First-principles data

According to r2SCAN, Cu3In2 (space group P-3m1) has a shear modulus of elasticity of 32 GPa and an E of 88 GPa.
According to r2SCAN, Cd2Ag3Ba (space group P6/mmm, hexagonal) has a net magnetization of 0.00 μ_B/atom.
At the r2SCAN+rVV10 level, Y2GeTe4 (space group C2/m) shows a LTC in the direction of easiest heat flow at 300 K from the phonon Boltzmann equation at the r2SCAN level of 1.00 W/mK.
According to Boltzmann equation in r2SCAN, with O's mass set to 86, GaGeO3 (space group P-31m, trigonal) (temperature: 300, mass of: O, mass: 86.0) has an average lattice thermal conductivity at 300 K (BTE, r2SCAN) with the atomic mass of one element changed of 15.10 W/mK, a phonon thermal conductivity κph in the highest-κ direction at 300 K, from the Boltzmann equation with r2SCAN and a modified mass for one element of 17.09 W/mK, a lattice thermal conductivity along the least conductive direction at 300 K (BTE, r2SCAN, one element's atomic mass modified) of 11.11 W/mK, a lattice thermal conductivity anisotropy κ_max/κ_min at 300 K with one element's mass changed (BTE, r2SCAN) of 1.54, an orientationally averaged lattice thermal conductivity κl at 300 K with monoisotopic elements and mass substitution on one species (Peierls–Boltzmann equation, r2SCAN) of 15.23 W/mK and a mean fractional linewidth ⟨Γ/ω⟩ at T = 300 K from the phonon BTE (r2SCAN, one element assigned a different mass) of 0.96 %.
At the r2SCAN, harmonic level, LiSbTeO6 (space group P-31c) (element: Li) shows a minimum optical phonon frequency at q = 0 (r2SCAN, imaginary given as negative) of 34 cm^-1, a max. phonon frequency at q = 0 (r2SCAN, without NAC) of 698 cm^-1, a lowest wavenumber of the cell-doubling phonons calculated with r2SCAN (negative if imaginary) of 24 cm^-1, a wavenumber of the largest imaginary mode at the r²SCAN level (written as negative, 0 if absent) of 0 cm^-1, a highest phonon frequency calculated with r2SCAN of 732 cm^-1 and an avg. phonon freq. (DFT, r2SCAN) of 396 cm^-1.
At the r2SCAN level, Th2C2As (space group C2/c) shows an average volume per atom of 20.5 A^3/atom.
At the r2SCAN with the gap of HSE06, with independent particles level, Ca2Si5N8 (space group Cc, monoclinic) shows a maximum principal index of refraction at λ = 633 nm of 2.00.
At the r2SCAN level, CoFeZr4 (space group I422, tetragonal) shows a shear modulus of elasticity of 31 GPa and an E of 86 GPa.
At the HSE06 level, AuLaO2 (space group P63/mmc, hexagonal) shows a theoretical VBM–CBM gap of 3.79 eV.
According to r2SCAN, LaBa3O4 (space group C2/m, monoclinic) has a shear modulus of elasticity of 43 GPa and an E of 110 GPa.
According to r2SCAN+rVV10, As2TeSe2 (space group C2/m, monoclinic) has an average volume per atom of 26.1 A^3/atom.
At the r2SCAN level, chalcopyrite CdSiAs2 (space group I-42d) shows a fraction of the positive contribution to thermal expansion canceled by modes with negative Grüneisen parameters at 300 K (r2SCAN) of 10 % and an αV/3 at 300 K (r2SCAN, full QHA) of 6.1 ppm/K.
According to AMSET without the carriers' screening of phonons (r2SCAN's bands fitted to HSE06's, with spin-orbit coupling), Y3CuSnSe7 (space group P63) has a μe (AMSET, 900 K) of 7 cm²/Vs, an AMSET power factor at 900 K and optimal electron doping of 6.4 μW/(cm K²), a thermoelectric power from AMSET for 10¹⁹ electrons/cm³ at 900 K of -434 uV/K, a maximum figure of merit zT under electron doping at 900 K using an assumed lattice thermal conductivity of 0.47, an AMSET electron mobility along the second-best axis at 900 K of 3 cm²/Vs and an intrinsic electron–polar-phonon scattering rate at 900 K of 309.3 per ps.
At the r2SCAN level, Zr5N2 (space group C2/c, monoclinic) shows a bulk resistivity at room temperature of 96.8 μΩ cm.
According to PBEsol, Al2Hf5C3 (space group R-3m, rhombohedral) (wavelength: 633, thickness: 10) has a minimum plasma frequency over polarization directions of 1.73 eV, a second-largest principal plasma energy ħω_p as a fraction of the largest of 1, an optical reflectance for 633 nm light of 45 %, a localised surface plasmon Q factor (−ε1/ε2) for 633 nm light of 0.00, a CIELAB L* of 71 and a CIELAB red–green component of 2.
At the r2SCAN+DMFT at 600 K level, Ir2Bi5O12 (space group C2/m, monoclinic) shows a sensitivity of the electrical resistivity to a factor-of-ten decrease in the assumed scattering rate of 78 %.